DFT results

RPBE//r2SCAN+rVV10 run on fluorinated w-ZnO(10-10) (11.9 F/nm²), reaction Zn* + F* + H(Me2amd)(g) → Zn(Me2amd)* + HF(g) (Me2amd = N,N'-dimethylacetamidinate) at a top Zn atom (originally bonded to 4 F and 1 O), 1.34 nm² cell (remark: not checked against measurements; the surface is metastable, as it has a lower form) finished: reaction energy of the ligand's uptake = 0.50 eV
RPBE//r2SCAN+rVV10 run on clean Y2O3(111), bixbyite (D5_3) structure, reaction YCl3* + TMEDA(g) → YCl3(TMEDA)* (TMEDA = tetramethylethylenediamine) at a top Y atom (originally bonded to 5 O), 1.94 nm² cell (remark: not checked against measurements; a state may be metastable) finished: reaction energy of the ligand's uptake = 0.66 eV
r2SCAN+rVV10 run on clean (0001) facet of α-Al2O3, reaction AlCl3* + pyridine(g) → AlCl3(py)* (py = pyridine) at a top Al atom (originally bonded to 3 O), 1.37 nm² cell (remark: not checked against measurements; a state may be metastable) finished: reaction energy of the ligand's uptake = 1.40 eV
r2SCAN+rVV10 run on CoCl2(10-14) facet, reaction Co* + Cl* + HBr(g) → CoBr* + HCl(g) at a top Co atom (originally bonded to 5 Cl), 1.49 nm² cell (remark: not checked against measurements) finished: reaction energy of the ligand's uptake = -0.13 eV
r2SCAN+rVV10 run on clean (01-12) surface of Cr2O3, reaction Cr(hfac)2* + Hhfac(g) → Cr(hfac)3* + H* (on O) at a top Cr atom (originally bonded to 5 O), 1.32 nm² cell (remark: not checked against measurements; a state may be metastable; crowded by its periodic images) finished: reaction energy of the ligand's uptake = -2.19 eV
HSE06-D3(BJ)//r2SCAN+rVV10 run on fluorinated monoclinic HfO2(-111), with 18.3 F per nm², reaction Hf* + CH3CN(g) → Hf(CH3CN)* at a top Hf atom (originally bonded to already come out onto the surface, 6.3 Å from its site, and has 6 F), in a rebuilt form of the surface, 1.31 nm² cell (remark: not checked against measurements; the surface has many rebuilt forms, and lower ones may exist; the surface is metastable, as it has a lower form) finished: reaction energy of the ligand's uptake = -1.15 eV
RPBE//r2SCAN+rVV10 run on bare (110) surface of rutile SnO2, reaction Sn(Me2amd)* + H(Me2amd)(g) → Sn(Me2amd)2* + H* (on O) (Me2amd = N,N'-dimethylacetamidinate) at a top Sn atom (originally bonded to 5 O), 1.29 nm² cell (remark: not checked against measurements; a state may be metastable; sensitive to the slab's thickness) finished: reaction energy of the ligand's uptake = 1.40 eV
rev-vdW-DF2//r2SCAN+rVV10 run on α-cristobalite SiO2(101) with 4.9 F per nm², reaction Si* + F* + H2O(g) → Si(OH)* + HF(g) at a top Si atom (originally bonded to 3 O and 1 F), 1.63 nm² cell (remark: not checked against measurements) finished: reaction energy of the ligand's uptake = 0.32 eV
ωB97M-V//r2SCAN+rVV10 run on fluorinated beta-Ga2O3(010), 11.6 F/nm², reaction Ga(OH)* + F* + H2O(g) → Ga(OH)2* + HF(g) at a top Ga atom (originally bonded to 3 F and 2 O), 1.37 nm² cell (remark: not checked against measurements; the surface is metastable, as it has a lower form) finished: reaction energy of the ligand's uptake = -0.07 eV
ωB97M-V//r2SCAN+rVV10 run on NiCl2(10-14) facet, reaction Ni* + Cl* + HI(g) → NiI* + HCl(g) at a top Ni atom (originally bonded to 5 Cl), 1.44 nm² cell (remark: not checked against measurements) finished: reaction energy of the ligand's uptake = -0.13 eV
rev-vdW-DF2//r2SCAN+rVV10 run on α-AlF3(01-12) at its fivefold site, reaction Al(CH3)* + F* + Al(CH3)3(g) → Al(CH3)2* + AlF(CH3)2(g) at a top Al atom (originally bonded to 5 F), 1.92 nm² cell (remark: not checked against measurements; a state may be metastable) finished: reaction energy of the ligand's uptake = 0.92 eV
ωB97M-V//r2SCAN+rVV10 run on GaF3(01-12) surface at a six-coordinate site, reaction Ga* + F* + Hhfac(g) → Ga(hfac)* + HF(g) at a top Ga atom (originally bonded to 6 F), 2.01 nm² cell (remark: not checked against measurements) finished: reaction energy of the ligand's uptake = -1.04 eV
RPBE//r2SCAN+rVV10 run on β-ZrF4(100) + 1 ZrF4 unit, reaction Zr(Me2amd)2* + F* + H(Me2amd)(g) → Zr(Me2amd)3* + HF(g) (Me2amd = N,N'-dimethylacetamidinate) at the added Zr atom (originally bonded to 6 F), 1.54 nm² cell (remark: not checked against measurements; a state may be metastable) finished: reaction energy of the ligand's uptake = 1.06 eV
HSE06-D3(BJ)//r2SCAN+rVV10 run on fluorinated (-111)-oriented slab of monoclinic ZrO2 with 18.0 × 10¹⁴ fluorine atoms per cm², reaction Zr* + F* + SiBr4(g) → ZrBr* + SiFBr3(g) at a top Zr atom (originally bonded to already come out onto the surface, 6.4 Å from its site, and has 6 F), in a rebuilt form of the surface, 1.33 nm² cell (remark: not checked against measurements; a state may be metastable; the surface has many rebuilt forms, and lower ones may exist; the surface is metastable, as it has a lower form) finished: reaction energy of the ligand's uptake = -0.30 eV
HSE06-D3(BJ)//r2SCAN+rVV10 run on HfF4(100) facet, reaction Hf(NMe2)* + F* + HNMe2(g) → Hf(NMe2)2* + HF(g) at a top Hf atom (originally bonded to 6 F), 1.52 nm² cell (remark: not checked against measurements; a state may be metastable) finished: reaction energy of the ligand's uptake = 0.99 eV
r2SCAN+rVV10 run on clean In2O3(111), bixbyite (D5_3) structure, reaction In* + CH3COOH(g) → In(CH3COO)* + H* (on O) at a top In atom (originally bonded to 5 O), 1.78 nm² cell (remark: not checked against measurements; a state may be metastable) finished: reaction energy of the ligand's uptake = -2.26 eV